An F atom (in HF, which has no bond to the surface; bonded to H; donating an H bond to O) of reacted hexafluorobutadiene (split into C4HF5 (with H from the slab, with no bond to the surface) and HF (with H from the slab, with no bond to the surface)) on (111) surface of TiN with a full oxygen overlayer where the next nitrogen layer would lie and hydrogen on every third oxygen atom (θ = 1.08 nm⁻²) was studied in r²SCAN ΔSCF on r²SCAN+rVV10 geometries (remark: not checked against measurements; an idealized termination; other products may be lower), where its shift in fluorine 1s binding energy, referred to the vacuum level by adding the adsorbate-free surface's work function, from that of C-bonded F lying 1.35 Å from its heavy neighbor in C4F6 vapor equals -4.82 eV, its initial-state part of the F 1s shift (relative to F bonded to C in gaseous C4F6, 1.35 Å from its heavy neighbour, after adding the adsorbate-free surface's work function) equals -3.97 eV and its final-state (screening) part of the F 1s shift (relative to F bonded to C in gaseous C4F6, 1.35 Å from its heavy neighbour, after adding the adsorbate-free surface's work function) equals -0.85 eV.

Within ωB97M-V//ωB97X-D3(BJ), the gas-phase dissociation GaMe2(OH2)⁺ → GaMe(OH2) + CH3⁺ (remark: not checked against measurements) is found to have a reaction energy for dissociation at 0 K of 6.17 eV.

Within rev-vdW-DF2, the surface step MoO2(CH3)Cl* + H* → MoO2Cl* + CH4* on the (321) face of molybdenum (remark: the saddle is only one stage's, and another may be higher; DFT didn't follow the whole path) is found to have a Mo-C separation at the saddle point for the dissociating bond of 2.27 Å, a forming C-H bond distance at the TS of 1.52 Å, a ν‡ (magnitude of the imaginary frequency, fixed slab) of 950 cm⁻¹, a net QTAIM charge on the adsorbate in the transition state of -2.08 e and a ZPE(TS) − ZPE(reactant state) of -0.01 eV.

The reaction [C6H15O3Si]* + MoO2Cl2 → Cl* + [C6H15O3Si]MoO2Cl* at a full inhibitor layer of trimethoxy(propyl)silane (bound by Si(nPr)(OMe)3 → SiC6H15O3* + ½ H2; 1.9 per nm²) on clean (0001) facet of Ru (supercell area of 1.57 nm²) was studied in rev-vdW-DF2//r²SCAN+rVV10 (remark: not checked against measurements; other bonds change too), where its E(adsorbed products) − E(separated reactants) equals -0.82 eV.

gaseous Co(O)H2 (name: dihydridooxocobalt) was studied in binary-encounter-Bethe (BEB) theory on Hartree-Fock orbitals with an ωB97M-V threshold (remark: not checked against measurements; Hartree-Fock's electronic state may differ from DFT's; a species has a lower, rearranged form), where its total electron-impact ionization cross section at 70 eV equals 4.82 Å², its total electron-impact ionization cross section at 100 eV equals 4.97 Å², its total electron-impact ionization cross section at 200 eV equals 4.45 Å², its total electron-impact ionization cross section at 500 eV equals 2.97 Å² and its total electron-impact ionization cross section at 1000 eV equals 1.91 Å².

Within DFT-HSE06, wurtzite Al0.75Sc0.25N in which Ti replaces 8.33% of the cations and C replaces 8.33% of the anions (relaxed lattice parameters and positions (zero stress), one Al32Sc12Ti4C4N44 SQS, no configurational averaging) is found to have an ε_⊥^S (static, E ⊥ c) of 9.90 and an ε_∥(0) for E ∥ c at fixed strain of 14.44.

Within B2GP-PLYP-D3(BJ)//ωB97X-D3(BJ), the gas-phase dissociation Si(SH)4 → Si(SH)3 + SH (remark: not checked against measurements) is found to have a BDE(0 K) of 3.63 eV.

The ligand transfer Cl* + Hhfac → hfac* + HCl, which hands hfac to a top Mg atom (originally bonded to 5 Cl) on (10-14) MgCl2 (cell area 1.56 nm²) was studied in RPBE//r²SCAN+rVV10 (remark: r2SCAN+rVV10 missed its lab check on barriers; a higher saddle may lie on the way; a lower path may exist; the barrier may be largely the molecule's release from another site; the saddle may be that of another motion), where its E_a from the adsorbed state equals 0.53 eV, its saddle-point energy relative to the separated reactants equals 0.71 eV, its reverse activation energy from the adsorbed products equals 0.05 eV and its overall barrier including desorption (largest rise from any state to a later one) equals 0.71 eV.

Interstitial Zn in 2H-MoTe2 (P63/mmc) (in the growth that favours it most, with chemical potentials relative to the elements of -0.71 eV for Zn) was studied in r²SCAN+rVV10 with HSE06 band edges (remark: a lower state may be missing; not checked against measurements), where its charge-state +2 formation energy (E_F at the VB maximum) equals 0.97 eV, its charge-state +1 formation energy (E_F at the VB maximum) equals 1.46 eV, its charge-state 0 formation energy (E_F at the VB maximum) equals 2.36 eV and its formation energy (E_F = E_g/2) equals 2.06 eV.

Within rev-vdW-DF2 on r²SCAN+rVV10 geometries, the reaction Al-O + H2O → Al-OH + H-O of one molecule with one Al-O bond in amorphous MgAl2O4 network (one scissile bond of 1.83 Å selected for a low-lying transition state, with 4 O around the target Al and 3 Al around the leaving O, whose other bonds are at 112° and 131° to it) (remark: barely checked against measurements; a learned potential made the glass; other bonds change too; probably about 0.2 eV too low, to judge by coupled cluster on molecules; the search is unsure in glasses with a metal) is found to have a barrier to reaction from the molecule's energetically most favourable state beside the bond of 0.17 eV.

Within LAK, an orthorhombic Hf0.5Zr0.5O2 MIM capacitor with (111)-oriented TiN electrodes, 5.6 added O atoms per nm² and one Hf replaced by Al (7.8 Å into the orthorhombic Hf0.5Zr0.5O2 from the electrode's terminating plane at interface 1, site bound to 7 O atoms, 6.3×10¹³/cm²) (remark: one site in one model; the oxide holds a little charge at the Fermi level) is found to have a charge state q(E_F = E_F,electrode) of -1 e.

the gas-phase dissociative electron attachment e⁻ + TeMe(SMe) → Te(SMe) + CH3⁻ was studied in CCSD(T)//ωB97X-D3(BJ) (remark: not checked against measurements), where its 0 K thermochemical threshold energy equals 2.08 eV.

the abstraction reaction Al(CH3)2Cl + CH3 → Al(CH3)2 + CH3Cl in the gas phase was studied in transition-state theory with Eckart tunneling on ωB97M-V//ωB97X-D3(BJ), where its log10(k_∞/cm³ molecule⁻¹ s⁻¹) at 100 °C equals -35.6, its log10(k_∞/cm³ molecule⁻¹ s⁻¹) at 200 °C equals -30.7, its log10(k_∞/cm³ molecule⁻¹ s⁻¹) at 300 °C equals -27.6 and its log10(k_∞/cm³ molecule⁻¹ s⁻¹) at 400 °C equals -25.4.

Within PBEsol + Landauer transport, the fcc Cu(111) / one sheet of graphene / fcc Cu(111) junction (listed from the bottom up, strained by up to 1.3%, close-packed rows parallel, the two leads aligned, taking the sheet's zigzag rows) (remark: the same calculation in r2SCAN missed its lab check on sharp joins of pure metals; an idealized interface) is found to have an AR of 17.9 fΩ m², a mean electron reflectance of 95.3 % and a ballistic Landauer conductance per unit area of 0.05317 ×10¹⁵ S/m².

Within HISS, vacant O site near the boundary between non-crystalline Al2O3 and non-crystalline In3GaZn2O8 (1.4 Å into the amorphous Al2O3 from interface 2, total charge 0, reaction: the O vacancy + H2 → 2 H on its cations) (remark: one path at one site in one model; the reactants have a lower arrangement; not checked against measurements) is found to have an energy of the initial state with respect to the neutral site plus free H2 of 0.74 eV.

the reaction in which Cl2 in water oxidizes the indium–arsenic bond of the InAs model cluster In(OH)2(H2O)-AsH2 (3 more waters included explicitly, 1 mol dm⁻³ etchant, oxidation proceeds stepwise) was studied in r²SCAN-D4/SMD//B3LYP-D4 (remark: this method missed its lab check; the metal has fewer neighbors than in many solids, so may react far more easily than its film; the metal may hold too few waters; ωB97M-V's barriers on metals are below measured ones), where its activation free energy at 25 °C (largest rise from the reactants or any earlier minimum) equals 7.0 kJ/mol and its common logarithm of the transition-state theory (TST) rate per bond per second in 1 molar etchant at 25 °C equals 11.6.

Within r²SCAN-D4//ωB97X-D3(BJ), electron-attachment-induced OH loss from gas-phase MgCl(OH) giving MgCl⁻ (remark: not checked against measurements) is found to have a 0 K thermochemical threshold energy of 3.06 eV.

Within r²SCAN+rVV10, the reaction SiH3CH3(g) → SiH3* + CH3* (dissociative adsorption) at the two atoms of one dimer (bare Si and bare Si) on 2×1-reconstructed Si(001), otherwise H-terminated (surface supercell of 2.36 nm²) is found to have a difference in zero-point energy between the transition state and the adsorbed state of -0.03 eV, a change in the transition-state energy on including ZPE, versus separated reactants of -0.01 eV, a ZPE correction to the adsorption energy of the unreacted adsorbed state of 0.03 eV and a ZPE contribution to the overall reaction energy, from the separated reactants to the product of 0.03 eV.

Within DFT-PBEsol, 2 Ni atoms clustered on an α-cristobalite SiO2(101) surface having 4.9 single surface hydroxyls (one OH per Si) per nm² (not reacted with the substrate) (remark: the same calculation in r2SCAN+rVV10 missed its lab check; may include a change of the surface itself; rests on an intact structure that is metastable against reacting with the surface) is found to have an energy of the heaped or upright form less the flat-lying form of -0.11 eV.

an isolated pair of neutral Be and W atoms (lowest electronic state found, the interaction energy over the bare nuclei's repulsion) was studied in scalar-relativistic r²SCAN (remark: not checked against measurements; lacks spin-orbit coupling, which matters here), where its ratio of the interatomic potential to the unscreened nuclear Coulomb repulsion at 0.7 Å equals 0.0260, its ratio of the interatomic potential to the unscreened nuclear Coulomb repulsion at 0.8 Å equals 0.0180, its ratio of the interatomic potential to the unscreened nuclear Coulomb repulsion at 0.9 Å equals 0.0123, its ratio of the interatomic potential to the unscreened nuclear Coulomb repulsion at 1 Å equals 0.00850, its ratio of the interatomic potential to the unscreened nuclear Coulomb repulsion at 1.1 Å equals 0.00594 and its ratio of the interatomic potential to the unscreened nuclear Coulomb repulsion at 1.2 Å equals 0.00429.

Within r²SCAN+rVV10//rev-vdW-DF2, CH2CHCHCCH2 on the silicon-terminated PtSi(011) surface, Miller index referred to axes b < a < c (remark: the same calculation in rev-vdW-DF2 missed its lab check) is found to have an adsorption energy E_ads (negative = bound) of -3.37 eV and a ΔE_form (ref. CH4(g) and H2(g)) of 4.64 eV.

The reaction CH3* + H* → CH2* + H2(g) (elimination from an adsorbed fragment; the group's H leaves with the other site's H, and its C atom bonds to that site) at an atom of a step's edge and the lower terrace's nearest (Si-CH3 and C-H) on stepped 4H-SiC(000-1) surface with bilayer steps, H-terminated except at the reaction site (surface supercell of 2.62 nm²) was studied in RPBE//r²SCAN+rVV10 (remark: not checked against measurements), where its E_a equals 4.43 eV and its reverse activation energy from the adsorbed products equals 2.18 eV.

Within ωB97M-V/C-PCM//B3LYP-D4, the reaction in water of the OH⁻ anion with the silicon nitride model compound Si(NH2)2F-NHSiH3 to break the Si–N bond (1 further explicit water, etchant at 1 mol/L, associative path) (remark: this method missed its lab check; with so few waters the separated reactants lie too high, so the etchant seems too reactive) is found to have a ΔG of the reactant complex vs. separated reactants (25 °C) of 13.2 kJ/mol, a ΔG‡(TS1) vs. separated reactants (Si–O formation, 25 °C) of 29.6 kJ/mol, a ΔG(INT1, adduct) at 25 °C relative to separated reactants of -39.8 kJ/mol, a second-intermediate free energy referenced to the free reactants (adduct, 25 °C) of 10.6 kJ/mol and a G(product complex) − G(separated reactants) at 25 °C of -46.4 kJ/mol.

Within r²SCAN+rVV10, Zr(NMe2)4 adsorbed on amorphous Si3N4 with 4.3 NH2 and 4.3 NH per nm² (non-dissociative adsorption, θ = 0.86 nm⁻²) (remark: not checked against measurements; partly dissociated, with a bond stretched by over 18%; one small patch, and a learned potential made the glass; the surface is metastable, as it has a lower form; a bond of the surface opens) is found to have an adsorption energy (negative if bound) of -1.80 eV.

Within ωB97M-V//ωB97X-D3(BJ), the gas-phase electron-impact dissociative ionization e + B2(OH)4 → HOBB(OH)2⁺ + OH + 2e (parent molecule: tetrahydroxydiboron) (remark: not checked against measurements; a structure keeps a stray imaginary mode) is found to have a 0 K thermochemical threshold energy of 12.35 eV.

polar orthorhombic (Pca21) Hf0.5Zr0.5O2 with Gd on 6.25% of the cation sites, Sc on 6.25% of the cation sites and compensating vacancies on 3.12% of the O sites (stress-free, one quasi-random Hf14Zr14Gd2Sc2O62 cell) was studied in r²SCAN+rVV10 (remark: the polar phase is strongly distorted), where its effective number of nearest neighbors of Sc equals 6.3, its mean bond length around Sc equals 2.149 Å, its effective number of nearest neighbors of O equals 3.4 and its mean bond length around O equals 2.143 Å.

Within RPBE on rescaled r²SCAN geometries, an extra F atom in amorphous WN (in one cell, at the highest saddle of the easiest endless path, with nearby atoms W 1.94, N 2.13, W 2.35 Å away, without zero-point energy) (remark: not checked against measurements; for H in metallic glasses such barriers are mostly above the measured ones; a learned potential made the glass) is found to have a permeation activation energy (per atom, referenced to gas-phase F2) of 0.31 eV and a diffusion activation energy E_D of 2.43 eV.

Within B3LYP-D4/C-PCM, the intermediate in the aqueous oxidation of the Si-Si bond of Si(SiH3)(OH)2-SiH3 (a cluster model of silicon) by H2O2 with NH3 (3 further explicit waters, etchant at 1 mol/L, its parts already together, multistep oxidation; at this point: adduct) is found to have a Si-Si bond distance (bond to the leaving group) of 2.382 Å.

the gas-phase dissociative ionization e⁻ + PH2(OEt) → PH2⁺ + OEt + 2 e⁻ was studied in ωB97M-V//ωB97X-D3(BJ) (remark: not checked against measurements; a structure keeps a stray imaginary mode), where its 0 K thermochemical threshold energy equals 13.05 eV.

the gas-phase dissociation GeOCl⁺ → GeCl + O⁺ was studied in ωB97M-V//ωB97X-D3(BJ) (remark: not checked against measurements), where its reaction energy for dissociation at 0 K equals 8.21 eV.

the reaction ZrI4* → ZrI3* + I* on Si-terminated ZrSi2(021) (axes c < a < b) was studied in rev-vdW-DF2, where its Zr-I separation at the saddle point for the dissociating bond equals 3.40 Å, its ν‡ (magnitude of the imaginary frequency, fixed slab) equals 10 cm⁻¹, its net QTAIM charge on the adsorbate in the transition state equals -0.38 e and its ZPE(TS) − ZPE(reactant state) equals 0.00 eV.

An In atom (neighbours O at 2.13, 2.15, 2.16 and 2.17 Å; H at 1.89 Å; nearest metal In at 3.25 Å; 1.89 Å from the defect) at an O vacancy holding two H (charge 0; as two H on metals; the missing O was bonded to 4 In; nearest metals In at 2.1 Å, In at 2.4 Å, In at 2.7 Å, In at 2.8 Å and In at 3.5 Å) in amorphous form of In2O3 was studied in HSE06 on r²SCAN geometries (remark: such values missed their lab check, which had only other elements; a learned potential made the glass; includes a lasting rearrangement of the glass), where its ¹¹⁵In NQCC (C_Q) equals 240 MHz and its asymmetry parameter η of the electric field gradient tensor equals 0.33.